HSE06 run on AlN, titanium–lithium defect pair (TiAl–LiAl), charge +1, spin 1, about C1 symmetry, nucleus: Al with 4 N at 1.87 to 1.89 Å, 4.61 Å from the atom with the most spin (remark: the ground state is unsure; the isotropic part lacks core polarization) finished: ²⁷Al principal hyperfine constant Aii (smallest in magnitude) = -12.4 MHz, principal ²⁷Al hyperfine coupling of second-largest magnitude = -14.1 MHz, ²⁷Al principal hyperfine constant Aii (largest in magnitude) = -14.5 MHz